DFT results

Compound & Symmetry & Functional & Result \\
\hline
TiRhGa & P63/mmc & r²SCAN & electrons per atom (filled shells, Ga 4p) 2.4; band centre from the Fermi level (filled shells, Ga 4p) -3.29 eV \\
Ti$_{3}$MoMn & Cmcm & r²SCAN & states at the Fermi level 1.08 per eV per atom \\